formula & symmetry & system & theory & remark & result & expt. \\
\hline
Au2Ag7In3 & Amm2 & - & DFT (PBE) & - & average volume per atom 19.7 Å^3/atom & - \\
MgHgZn$_2$S$_4$ & No. 156 & neutral mercury vacancy defect, 32 atoms per supercell & DFT (r2SCAN) & doubtful & total magnetic moment per cell 0.290 μB; largest local magnetic moment (spin contribution) 0.070 μB & - \\
MgZnSiS$_4$ & No. 74 & - & MACE-MPA-0 (machine-learned potential) & - & G$_{VRH}$ 27.36 GPa; VRH Young's modulus 73.48 GPa; highest zone-center phonon frequency of the computed cell 400.1 cm⁻¹; polycrystalline Poisson's ratio ν (Hill average) 0.343; longitudinal sound velocity v$_l$ (polycrystalline) 6.101 km s⁻¹; polycrystalline transverse sound velocity 2.984 km s⁻¹ & - \\
CuGaW$_2$O$_8$ & No. 3 & neutral oxygen vacancy defect (site 2 of 4), 24 atoms per supercell, pure elements as reference & DFT (PBEsol) & - & defect formation energy 4.66 eV & - \\
Cd4MgZnSe2Te4 & P3m1 & - & AM05 & - & hole effective mass m$_h$* harmonically averaged over directions 0.218 mₑ & - \\
AlBN$_2$ & No. 8 & (010) face, t$_{film}$ = 6.7 Å & DFT (PBE) & - & surface energy σ 1.95 J/m² & - \\
PdAu$_2$ & No. 63 & (001) face, t$_{film}$ = 10.3 Å & DFT (PBE) & doubtful & density of states within about 0.2 eV of the Fermi energy 0.380 states/eV per atom & - \\
B1 KI & - & (001) face, t$_{film}$ = 14.4 Å & PW91 & doubtful: it includes the strain energy of another functional's geometry & surface energy σ 0.08 J/m² & surface energy = 0.139 J/m² ((001) face, extrapolated to 0 K, cleavage or contact angle) \\
In4TeSeS2 & Pm & sheet, 2 layers & rev-vdW-DF2 & - & effective mass of electrons 0.17 mₑ & - \\
bcc Nb & - & - & revPBE & - & density of states within about 0.2 eV of the Fermi energy 1.548 states/eV per atom; average band velocity magnitude at E$_F$ 5.504 10⁵ m/s & - \\
Ag$_3$NbTeS$_3$ & No. 160 & - & DFT (r2SCAN) & - & average volume per atom 28.5 Å^3/atom & - \\
CoCu & No. 187 & (11$\bar{2}$0) face, t$_{film}$ = 6.1 Å & DFT (PBE) & - & density of states within about 0.2 eV of the Fermi energy 1.034 states/eV per atom; largest local magnetic moment (spin contribution) 1.827 μB & - \\
HfTiS$_2$Se$_2$ & No. 156 & bismuth replacing selenium (next to 3 Hf), 1/8 substitution & rev-vdW-DF2 & - & computed HOMO-LUMO gap 0.000 eV & - \\
NiCu$_5$ & No. 12 & - & DFT (r2SCAN) & doubtful: it includes the strain energy of another functional's geometry & formation enthalpy 0.01 eV atom⁻¹ & - \\
zinc-blende AlP & No. 216 & (110) face, t$_{film}$ = 13.5 Å & hybrid DFT (HSE06) & - & computed minimum direct energy gap 2.155 eV & bulk AlP (F-43m): smallest direct gap = 3.6 eV (298 K, at zone centre) \\
In$_2$Te$_5$ & No. 36 & 2D sheet, 1L nanosheet & DFT-LDA & - & energy of cleavage 0.29 J/m² & - \\
O1-NiO$_2$ & No. 164 & neutral nickel vacancy defect, 27 atoms per supercell & PBE+D3(BJ) & - & avg. 1NN radial relaxation around the defect (+ outward, − inward) 0.114 Å; maximum host-atom displacement 0.119 Å & - \\
SnGeO$_4$ & No. 113 & (100) face, t$_{film}$ = 4.7 Å & hybrid DFT (HSE06) & - & computed minimum direct energy gap 4.154 eV & - \\
2H-WTe$_2$ & No. 194 & 2D sheet, 2-layer slab & DFT-LDA & - & energy of cleavage 0.36 J/m² & - \\
delta-Ni$_2$Al$_3$ & - & - & DFT (PBE) & - & density of states within about 0.4 eV of the Fermi energy 0.291 states/eV per atom & - \\
CdSiAs2 & - & (11-20) film, about 8 Å thick (on the ordered crystal's own axes), with P for the outermost As & DFT (PBE) & - & ionization potential (IP) 4.98 eV & - \\
Mg$_4$Sn$_2$SiGeN$_8$ & No. 1 & - & DFT (PBE) & doubtful & hole effective mass m$_h$* harmonically averaged over directions 0.662 mₑ & - \\
InAl$_2$P$_3$ & No. 156 & (11$\bar{2}$0) face, t$_{film}$ = 4.0 Å & PBEsol+D3(BJ) & - & ionization potential (IP) 5.79 eV & - \\
Li$_2$PdAl & No. 216 & neutral aluminum vacancy defect, 64 atoms per supercell & DFT (PBE) & - & density of states within about 0.4 eV of the Fermi energy 0.371 states/eV per atom & - \\
Hf$_2$ZrSTe$_3$Se$_2$ & No. 8 & - & r²SCAN+D3(BJ) & - & formation enthalpy -1.33 eV atom⁻¹ & - \\
CuAl$_5$ & No. 10 & - & PET-MAD-S 1.6 (machine-learned potential) & - & formation enthalpy -0.04 eV atom⁻¹ & - \\
Pt$_2$GeSi & No. 31 & (100) face, t$_{film}$ = 9.1 Å & PET-OMat-S (machine-learned potential) & - & surface energy σ 1.18 J/m² & - \\
SnGe$_3$ & No. 160 & neutral tin vacancy defect, 28-atom simulation cell, Sn-rich chemical potentials & DFT (PBEsol) & - & defect formation energy 1.97 eV & - \\
AlSb & No. 216 & (110) face, t$_{film}$ = 8.8 Å & DFT-LDA & - & computed E$_g$ 0.74 eV & bulk AlSb (sphalerite, F-43m): band gap = 1.6 eV (298 K) \\
cubic Laves phase LuAl$_2$ & No. 227 & calcium replacing lutetium, 1/8 substitution & PET-OMAD-S (machine-learned potential) & - & substitutional energy 0.68 eV & - \\
RbNaF$_2$ & No. 123 & (110) face, t$_{film}$ = 7.9 Å & DFT (PBEsol) & - & computed minimum direct energy gap 4.531 eV & - \\
Co & - & (001)-oriented slab, ~10 Å thick, outermost Co replaced by Pt & rVV10 & - & work function 5.61 eV & - \\